Computed values

Compound	Theory	Hirshfeld charge of Mo in the first product [e]	Distance between the newly bonded Ge and Cl atoms in the second product [Å]	Ge-Cl Mayer BO (bond formed, product 2)	Hirshfeld charge of the germanium atom in the second product [e]
gas-phase reaction between MoO2Cl2 and GeH3 yielding MoO2Cl and GeH3Cl by abstraction	ωB97X-D3(BJ)	0.86	2.15	1.01	0.33